Computed values

1. first transition state for cleavage of the Si-N bond in the silicon nitride cluster model Si(OH)3-NH2 by aqueous OH⁻, 3 further explicit waters, etchant at 1 mol/L, associative path; at this point: Si-O forms: B3LYP-D4/C-PCM Si-N distance (bond to the leaving group) 1.731 Å, magnitude of the imaginary frequency 131 cm-1, Si-O distance (forming bond) 2.499 Å, angle between the forming bond and the bond to the leaving group 79 degrees
2. Mo_Al in CoAl(110) (Al/Co-terminated, site depth 2.1 Å): BEEF-vdW on rescaled rev-vdW-DF2 geometries (remark: the same calculation in rev-vdW-DF2 missed its lab check on pure metals) substitution energy (Mo taken from solid Mo, Al returned to solid Al) 1.24 eV, segregation energy (from the like site 4.1 Å deep, negative if this site is favored) -0.56 eV
3. single Ru atom on freestanding 1H-MoS2 monolayer with one S vacancy in the top S layer: RPBE on r2SCAN+rVV10 geometries (remark: the same calculation in r2SCAN+rVV10 missed its lab check) binding energy (at its deepest site, against the free atom, positive if bound) 3.94 eV, energy relative to the free atom (at the transition state for passing through) 0.10 eV, energy relative to an adatom on the pristine sheet (at its deepest site) -1.68 eV, energy relative to an adatom on the pristine sheet (at the transition state for passing through) 2.36 eV
4. a single Rh adatom at an A step (with a square microfacet), with Cu in every second site of its edge, of Rh(111): transition-state theory on PBEsol (remark: the same calculation in r2SCAN+rVV10 missed its lab check on barriers; the added element's arrangement is assumed) rate per path of hopping along the step's foot (25 °C) 0.0043 s⁻¹, rate per path of hopping along the step's foot (100 °C) 4.6 s⁻¹, rate per path of hopping along the step's foot (250 °C) 13000 s⁻¹, rate per path of hopping along the step's foot (400 °C) 1.1e+06 s⁻¹
5. Cu(111) (clean surface), reaction Ru(tmm)(CO)3 → Ru(tmm)(CO)2* + CO* (Ru(tmm)(CO)3 = tricarbonyl(trimethylenemethane)ruthenium) at a full inhibitor layer of butanethiol (bound by BuSH → C4H9S* + ½ H2; 6.1 per nm²), less one molecule per cell,, 1.48 nm² surface unit cell, gas-phase pressure of 10 Pa: transition-state theory on r2SCAN+rVV10 (remark: not checked against measurements; from a constrained structure, not a true saddle; the inhibitors move aside, over an unknown barrier; the product can fall back, so it assumes a further step that takes 1 s; with estimated vibrations) log10 of the net rate per site in s⁻¹, ignoring competing reactions (150 °C) -36.9, log10 of the net rate per site in s⁻¹, ignoring competing reactions (250 °C) -32.3, log10 of the net rate per site in s⁻¹, ignoring competing reactions (350 °C) -29.2
6. GeH4 adsorbed on a bare MgO(100) slab, non-dissociative adsorption, θ = 0.71 nm⁻²: r2SCAN+rVV10 (remark: not checked against measurements) adsorption energy (negative if bound) -0.30 eV
7. substitutional F at the O site in a-InGaZnO with In:Ga:Zn = 1:1:4, O site with original O–Zn bond lengths of 1.94, 1.99, 2.01 and 2.02 Å, EF at the CBM, referenced to ½F2 and ½O2: DFT (r2SCAN) (remark: a learned potential made the glass; not checked against measurements; one site in one model; may include the glass's own relaxation) formation energy (charge +1) -0.98 eV
8. W(110) (clean surface), HfCl4 adsorbed on a full inhibitor layer of pyridine (bound by pyridine → C5H4N* + ½ H2; 4.7 per nm²), less one molecule per cell,, slab cell with a surface area of 1.48 nm²: r2SCAN+rVV10 (remark: not checked against measurements; the inhibitors move aside, over an unknown barrier) molecular adsorption energy (negative if bound) -3.02 eV